| Formula | Symmetry | Case | Theory | Remark | Result |
|---|---|---|---|---|---|
| Ga1 H1 O2 | R3m | - | r2SCAN | - | highest piezoelectric coupling k² for thickness-longitudinal vibration 43.7 %; piezoelectric charge coefficient d33 along the direction of its maximum 16.3 pC/N; e33,max 3.06 C m⁻²; largest transverse piezoelectric stress coefficient e31,f of a film clamped in plane 0.76 C m⁻²; largest g33 over all crystal orientations 139.6 mV m/N; maximum energy harvesting figure of merit e31,f²/ε 6.7 GPa |
| Li1 Nb1 Zn6 | Fm-3m | - | r2SCAN | - | density 6.86 g/cm^3; cohesive energy (E_coh) 2.25 eV atom⁻¹; Fermi-level density of states 0.411 per eV per atom |
| ScTaO4 | P21/c | - | DD-RSH-CAM with spin-orbit coupling | - | computed bandgap energy 5.20 eV |
| Ba2 O6 Ta1 V1 | I4/mmm | - | r²SCAN+U | - | enthalpy of formation -3.23 eV atom⁻¹ |
| Ge1 Hg2 Se4 (230) | Pc | - | r²SCAN+rVV10 | perhaps lowered by a distortion | surface formation energy 0.38 J/m^2 |
| Na2 S3 | Cm | - | r2SCAN | - | ion-clamped dielectric constant (r²SCAN) 4.24 |
| N1 Nb1 Sc1 | P4/mmm | - | PBEsol | - | volume 13.6 Å³/atom |
| scheelite-type DyVO4 | - | - | r2SCAN | - | low-frequency dielectric constant 15.4 |
| As2 Mg1 Si1 | Pna21 | - | r²SCANh | without LO-TO splitting | top zone-centre optical mode 414 cm^-1 |
| Al2 As1 Ge1 K1 | P-3m1 | temperature: 300 | Boltzmann equation in PET-MAD, on a structure that the potential relaxed and DFT didn't | - | average lattice thermal conductivity at 300 K from the Boltzmann transport equation with a machine-learned potential 5.54 W/m-K; lattice thermal conductivity along the most conductive direction at 300 K from the Boltzmann transport equation with a machine-learned potential 7.22 W/m-K; smallest principal value of the MLIP-based BTE lattice thermal conductivity tensor at 300 K 2.19 W/m-K; ratio of κL along the most conductive direction to that along the least conductive at 300 K (Boltzmann transport, ML interatomic potential) 3.30; Tr(κL)/3 of the isotope-pure crystal at 300 K from the phonon Boltzmann equation with an ML interatomic potential 5.65 W/m-K; average phonon linewidth as a percentage of frequency at 300 K from a BTE calculation with a machine learning potential (MLP) 1.47 % |
| Au1 O2 Sc1 | R-3m | temperature: 300 | r2SCAN | - | r2SCAN BTE lattice thermal conductivity along c at 300 K 21.85 W/m-K; lattice heat conductivity over linear thermal expansivity (λ_lat/α) at 300 K with the r2SCAN functional 3.11 MW/m |
| B1 C1 P1 Si1 (11-20) | R3m | - | r²SCAN+rVV10 | - | ionization potential 5.40 eV |